r2SCAN predicts that SnCSi22 (P1) has an energy of mixing from SnSi11 and CSi11 in the C2 structure of 11.46 meV/atom.